Crystal	Case	Functional	Remark	Result
hydrogen-terminated silicon (100)-(2×1) with one hydrogen atom at each end of every dimer	band of the Si-H stretch of SiH bonded to three Si (2 modes per cell) at the reacting site before the step Si-H* + HfBr4 → Si-HfBr3* + HBr, simulation cell of 1.2 nm²	rev-vdW-DF2	-	harmonic wavenumber (intensity-weighted mean) 2081 cm-1
α-cristobalite SiO$_{2}$(101) slab bearing 4.9 NH$_{2}$ per square nanometer of surface	band of the Si-N stretch of NH bonded to Hf and Si (mixed with the motion of the slab's own bonds; bend of NH bonded to Hf and Si; one mode per cell) at the reacting site after the step N-H* + Hf(NEtMe)4 → N-Hf(NEtMe)3* + HNEtMe, simulation cell of 1.6 nm²	rev-vdW-DF2	such values missed their lab check in r2SCAN+rVV10; one of several forms of this termination; the product may have lower forms	harmonic wavenumber 912 cm-1